Computed values

inward diffusion of O at the Mo/Si-terminated tetragonal MoSi2(110) surface, 1.9 O atoms/nm², from its most stable site up to 2.15 Å deep to that 2.15 to 4.3 Å deep
functional: RPBE on rescaled rev-vdW-DF2 geometries
remark: not checked against measurements; a host atom moved far off its site
ZPE-uncorrected overall barrier: 2.41 eV

monoclinic (P21/c) HfO2 with La on 12.5% of the cation sites and Mo on 6.25% of the cation sites, stress-free, one quasi-random Hf26La4Mo2O64 cell
functional: HSE06
remark: not checked against measurements; the monoclinic phase is strongly distorted
direction-averaged optical permittivity: 4.34

NiSi$_2$ [Fm-3m, no. 225], vacancy-mediated migration of silver, Si-site substitutional–vacancy pair, vacancy also on the Si site
functional: RPBE on r2SCAN geometries
remark: not checked against measurements
binding energy of the solute–vacancy pair (positive values mean binding): -0.25 eV

amorphous In-Ga oxide (In:Ga = 2:1), In atom (bonded to 5 O; to 6 O without the defect; 2.37 Å from the defect) at an O vacancy (charge +2; the missing O was bonded to 4 In; nearest metals In at 2.2 Å, In at 2.4 Å, In at 2.6 Å, In at 2.7 Å and In at 3.5 Å)
functional: HSE06 on r2SCAN geometries
remark: such values missed their lab check, which had only other elements; a learned potential made the glass
¹¹⁵In NQCC (C_Q): 328 MHz

reaction in which HF$_2$⁻ cleaves the Sn–N bond of SnF$_3$-NHSn(OH)$_3$, a model fragment of an oxidised tin nitride surface, in an aqueous medium, 3 additional explicit waters, etchant concentration 1 mol/L, via initial coordination of the entering group to the metal
functional: r2SCAN-D4/SMD//B3LYP-D4
remark: this method missed its lab check; includes the metal's uptake of water; the metal may hold too few waters; forms with a further bridge, which can be much lower, were left out
relative Gibbs energy of the post-reaction complex (25 °C, separated reactants as zero): -272.3 kJ mol⁻¹

H/InN(0001), with the reaction site excluded from the H coverage, reaction GaCl3(g) + NH2* → NH(GaCl2)* + HCl(g) (exchange with a surface group; the two bonds swap partners) at a surface In atom, H adatoms at 0.75 per surface atom, one of them on an adjacent In, 1.30 nm² cell
functional: r2SCAN+rVV10
remark: other bonds change too; the saddle may be that of another motion; the surface rearranged as it relaxed
ΔE$_{ZPE}$ of the barrier from an intermediate: -0.18 eV
ZPE correction to the transition state energy, referenced to the separated reactants: -0.13 eV

ferroelectric orthorhombic (Pca2_1) Hf$_{0.5}$Zr$_{0.5}$O$_2$(111) sandwiched between short-circuited Ir(111) electrodes, 6 cation planes thick, ordered alloy, fcc Ir strained to fit the film, abrupt single-domain model, polarization counted from cubic fluorite, with 1/2 H added for each outermost cation at its top interface, at the bottom electrode
functional: PBEsol with a finer k-mesh on r2SCAN+rVV10 geometries
remark: the same calculation in r2SCAN+rVV10 missed its lab check; includes any change in the interface's bonding
Φ$_n$(P away from electrode) − Φ$_n$(P toward electrode): -0.15 eV

amorphous oxide with a metal composition of In:Ga:Zn = 1:1:4, metal with a share of the trapped electrons at an O vacancy holding one H (charge -1; with two electrons trapped on metals)
functional: r2SCAN ΔSCF
remark: not checked against measurements; a learned potential made the glass; some sites may ionize in a larger cell; some sites include a lasting rearrangement of the glass; most sites are probably less stable than at charge +1
1σ width of the Ga 2p core-level shift (CLS) distribution for the 7 sites where that species is Ga: 0.45 eV

amorphous In-Ga-Zn oxide (In:Ga:Zn = 2:1:2), H atom (neighbours In at 1.84 Å (which has 5 O), Zn at 2.12 Å (4 O), In at 2.30 Å (4 O); nearest O at 2.45 and 2.53 Å) at an O vacancy with one H 2.1 Å away (charge -1; as H on metal; the missing O was bonded to 3 In and 1 Zn; the metals nearest to the vacant site are Zn at 1.7 Å, In at 1.7 Å, In at 2.1 Å, In at 2.6 Å and Zn at 3.6 Å)
functional: HSE06 on r2SCAN geometries
remark: such values missed their lab check, which had only other elements; a learned potential made the glass; it may ionize in a larger cell; metals trap two of the electrons, and in HSE06 such forms are almost never as stable as charge +1
C_Q (e²qQ/h) of ²H: 0.040 MHz
quadrupole asymmetry parameter η: 0.58

β-Si$_3$N$_4$, hydrogen–vacancy defect pair ($\mathrm{H_{i}}$–$\mathrm{Vac_{Si}}$), spin magnetic moments of 0 and 1 μB in charge states -1 and -2, respectively, metastable in charge state -1
functional: HISS
remark: one charge is never the lowest (negative U); this method missed its lab check
transition level ε(1−/2−) measured from the VBM: 2.18 eV
transition level ε(1−/2−) measured down from the CBM: 4.45 eV

W(NtBu)2(NMe2)2 adsorbed on bare GaAs(110), molecular adsorbate, areal density 0.55 nm⁻²
functional: ωB97M-V//r2SCAN+rVV10
remark: the same calculation in r2SCAN+rVV10 missed its lab check
adsorption energy (negative if bound): -1.64 eV

the reaction Si2H6* → 2 SiH3* on Si-terminated TaSi2(10-12) precovered with 9.2 Cl per nm², 1.53 nm² cell
functional: rev-vdW-DF2
remark: not checked against measurements; the surface itself rearranges; the layer rearranges into a lower form than its reference; it may split as it lands; the layer rearranges into a higher form than its reference, and a lower one may exist; the layer has a lower arrangement that the search missed; may include a further rebuilding of the surface; the layer is metastable
reaction energy for separately adsorbed reactants and products: 1.25 eV

AlAs [F-43m, no. 216], uniaxial strain ε$_{zz}$, z ⊥ (111), ε$_{xx}$ = ε$_{yy}$ = ε$_{xy}$ = 0
functional: r2SCAN
true stress at 16.5% elongation: 14.7 GPa
true stress at 18% elongation: 14.6 GPa
true stress at 21% elongation: 13.3 GPa

niobium solute at the Σ11[1-10](113) symmetrical tilt grain boundary in face-centered cubic rhodium, 1 solute atom per 0.84 nm²
functional: RPBE
remark: only its sign in r2SCAN was checked against measurements
Rice-Wang ΔW$_{sep}$ per solute, most favorable free-surface site on either side of the fracture (< 0 embrittling): -0.04 eV

hafnon (HfSiO$_4$), nitrogen–aluminum defect pair (NO–AlSi), charge +1, spin 1/2, about C1 symmetry, nucleus: O with 1 Si at 1.63 Å and 2 Hf at 2.16 to 2.29 Å, 2.65 Å from the atom with the most spin
functional: HSE06
remark: this charge is never the stable one
¹⁷O principal hyperfine coupling constant (smallest in magnitude): -1.43 MHz
¹⁷O principal hyperfine coupling constant (middle by magnitude): -1.71 MHz
¹⁷O HFC principal value A$_{ii}$ (greatest in magnitude): -9.23 MHz
core-polarization contribution to the ¹⁷O isotropic hyperfine coupling constant: 1.86 MHz

amorphous ternary oxide containing indium and gallium in a mole ratio of 1 to 2, Ga atom (bonded to 5 O; 3.77 Å from the defect) at an O vacancy with one H 3.6 Å away (charge -1; as H on metal; the missing O was bonded to 1 In and 2 Ga; the metals nearest to the vacant site are In at 1.5 Å, Ga at 1.7 Å, In at 2.5 Å, Ga at 3.0 Å and Ga at 3.3 Å)
functional: r2SCAN
remark: such values missed their lab check; a learned potential made the glass; metals trap two of the electrons, and in HSE06 such forms are almost never as stable as charge +1
NQCC C_Q for Ga-71: -23.2 MHz
quadrupole asymmetry parameter η: 0.53

aqueous oxidation of the Si-H bond of Si-H on the dimer of a nine-atom cage cut from Si(100) and capped with H (a cluster model of silicon) by peracetic acid, etchant conc. 1 M, single-step oxidation, 3 added explicit H₂O
functional: r2SCAN-D4/SMD//B3LYP-D4
remark: this method missed its lab check; the change with temperature is unreliable; another saddle is lower in this method
log₁₀(k$_{TST}$/s⁻¹) per bond (80 °C, [etchant] = 1 M): -1.4

Cl/Ta(110) with 13.0 Cl atoms nm⁻² adsorbed on the originally clean surface, reaction HCl(g) → Cl(surface) + 1/2 H2(g), 0.92 nm² supercell
functional: RPBE//r2SCAN+rVV10
remark: r2SCAN+rVV10 missed its lab check
average reaction energy from zero to this coverage: -1.08 eV

monoclinic HfO$_2$(-111) hydroxylated to 2.3 terminal OH/nm² and 2.3 bridging OH/nm², reaction O-H* + O-ZrCl3* → (O)2ZrCl2* + HCl (later ligand exchange; following O-H* + ZrCl4 → O-ZrCl3* + HCl; the grafted Zr is bonded to two O and one OH of the surface), cell area 1.31 nm²
functional: HSE06-D3(BJ)//r2SCAN+rVV10
remark: r2SCAN+rVV10 missed its lab check on barriers; a lower path may exist
reaction barrier: 1.70 eV
reverse energy barrier from the product state before desorption: 0.17 eV
overall E$_a$ (max. rise from any state to a later state, incl. desorption): 2.15 eV

ZrB2 [P6/mmm], Sc migration by the vacancy mechanism, on Zr's site, paired with a vacancy of Zr
functional: PBEsol on r2SCAN geometries
remark: not checked against measurements; may not be converged with the cell's size
binding energy of the solute–vacancy pair (positive values mean binding): -0.19 eV

α-cristobalite SiO$_2$(101) with a single-silanol surface concentration of 4.9 × 10¹⁴ cm⁻², reaction O-Zr(NEtMe)2(OH)* + H2O → O-Zr(NEtMe)(OH)2* + HNEtMe (co-reactant's ligand exchange; following O-H* + Zr(NEtMe)4 → O-Zr(NEtMe)3* + HNEtMe and then O-Zr(NEtMe)3* + H2O → O-Zr(NEtMe)2(OH)* + HNEtMe; the grafted Zr is bonded to one O and one OH of the surface), cell area 1.63 nm²
functional: r2SCAN+rVV10
remark: charges from the smooth valence density
Bader atomic charge on the reacting Zr centre at the saddle point: 2.55 e
Bader atomic charge on the reacting N centre at the saddle point: -1.27 e

amorphous ternary oxide containing indium and gallium in a mole ratio of 3 to 1, O atom (bonded to 2 In and 2 Ga at 1.87 to 2.45 Å), defect-free quenched configuration #6
functional: HSE06 on r2SCAN geometries
remark: such values missed their lab check; a learned potential made the glass
¹⁷O quadrupolar coupling constant C_Q: 2.97 MHz

W$_2$N [I4$_1$/amd, no. 141], isolated [100] wire in vacuum, 0.57 nm in diameter,, wire stoichiometry W$_6$N$_3$, 9 atoms in the 1D unit cell, temperature 300 K, axial current flow
functional: RPBE on rescaled r2SCAN geometries
remark: not checked against measurements; partly reconstructed from the ideal cut; very sensitive to the Fermi level
ballistic conductance for a Fermi level shift of -0.2 eV: 1.63 G₀
ballistic conductance for a Fermi level shift of -0.1 eV: 0.798 G₀
ballistic conductance for a Fermi level shift of +0.1 eV: 1.20 G₀
ballistic conductance for a Fermi level shift of +0.2 eV: 1.07 G₀

4H-SiC, titanium–fluorine defect pair (TiSi–FC), 4H polytype, charge 0, spin 1/2, on the hexagonal site of Si and the quasi-cubic site of C, about Cs symmetry, nucleus: C with 4 Si at 1.89 to 1.93 Å, 3.48 Å from the atom with the most spin, mean of 2 alike
functional: r2SCAN on HSE06 geometries
remark: in a test radical the isotropic part was over 25% off the all-electron value
A$_{iso}$(¹³C): 33.0 MHz
dipolar part of the ¹³C hyperfine interaction, (A∥ − A$_{iso}$)/2: 3.03 MHz

Si-substituted InAlP$_2$ (P-4m2, 3.12% of Al atoms replaced, dopant density 3.4×10²⁰ cm⁻³), ordered-alloy model without spin-orbit coupling, periodic arrangement of neutral dopant atoms, undoped bulk r2SCAN cell dimensions
functional: TASK on r2SCAN geometries
remark: not checked against measurements; the sampled k-points may miss some valleys
E$_F$ − E$_{CBM}$: 0.035 eV

added nitrogen atom in amorphous Ta$_{50}$N$_{32}$O$_{18}$, in one cell, at the highest saddle of the easiest endless path, with nearby atoms Ta 1.98, Ta 2.03, Ta 2.08, Ta 2.13 Å away
functional: r2SCAN
remark: a learned potential made the glass
QTAIM charge on N: -1.55 e
approximate partial molar volume of nitrogen (per atom): 7.1 Å^3
max. host atom displacement (Ta moves most): 0.37 Å

AlClF$_2$(ads) on RuAl(110) with Al/Ru termination
functional: detailed balance with unit sticking on rev-vdW-DF2
remark: this method missed its lab check on binding energies; some starts fell apart, so it may be short-lived
lg(k$_{des}$/s⁻¹) at T = 200 °C: -3.9
lg(k$_{des}$/s⁻¹) at T = 300 °C: -0.3
lg(k$_{des}$/s⁻¹) at T = 400 °C: 2.1

V_O close to the interface in SiO$_2$/Si(001) model 3, 2.0 Å into the amorphous SiO2 from interface 1, total charge 0, reaction: Si-Si + H2O → Si-OH + H-Si
functional: r2SCAN
remark: one path at one site in one model; only H's modes are counted, with one too many at the saddle; not checked against measurements
zero-point energy of the transition state minus that of the reactant state, with hydrogen: -0.125 eV
zero-point energy correction to the forward activation energy, with deuterium: -0.089 eV
zero-point contribution to the barrier of the back reaction with hydrogen: -0.027 eV
change in reverse barrier height due to zero-point energy, D case: -0.019 eV
zero-point energy correction to the reaction energy, with hydrogen: -0.099 eV
ZPE correction to the reaction energy (D): -0.070 eV

rock-salt ZrN, vacancy–silver defect pair (VZr–AgZr), in the most stable geometry along its diffusion pathway
functional: r2SCAN
remark: a rival form or path lies close; not checked against measurements
lowest eigenvalue of the elastic dipole tensor (positive for lattice expansion): -5.9 eV
middle principal value of the elastic dipole tensor P$_{ij}$ (positive = expands the crystal): 0.4 eV
largest principal value of the elastic dipole tensor (positive for lattice expansion): 0.4 eV

chlorine incorporated in place of oxygen in an amorphous oxide of In, Ga and Zn in the atomic ratio 4:1:1, O site with original O–In bond lengths of 2.12, 2.15, 2.17 and 2.20 Å, E$_F$ at the CBM, referenced to ½Cl$_2$ and ½O$_2$
functional: DD-PBE0
remark: a learned potential made the glass; not checked against measurements; one site in one model; includes a lasting rearrangement of the glass
defect formation energy E^f[X^q] for q = +1: 1.87 eV

N on Ge's site with added H near the interface of pseudomorphic Si0.5Ge0.5 on Si(001), at a depth of 3.1 Å in the Si$_{0.5}$Ge$_{0.5}$ from interface 1
functional: HISS
remark: one site in one model; the passivant doesn't stay bonded at the defect; not checked against measurements
binding energy of H relative to a free H atom (positive if bound), charge state 0 before and after binding: 2.72 eV
binding energy of H in the p-type limit (E$_F$ at the Si$_{0.5}$Ge$_{0.5}$ VBM, free-atom reference, positive if bound): 2.67 eV
binding energy relative to an isolated H atom with the Fermi level at midgap of Si$_{0.5}$Ge$_{0.5}$ (positive = bound): 2.72 eV

alpha-Al2O3 [R-3c], Cl on O's site next to Zr on Al's site, in its lowest form at each charge
functional: HSE06
remark: the pair may not be bound; not checked against measurements
lowest of the three principal elastic dipole components, charge +2, Fermi level pinned to the VBM (positive = lattice dilation): 25.2 eV
median eigenvalue of P$_{ij}$ for q = +2 and E$_F$ = E$_v$ (positive = lattice expansion): 33.1 eV
highest elastic dipole principal value for the defect with charge +2, Fermi level at the top of the valence band (expansion positive): 43.4 eV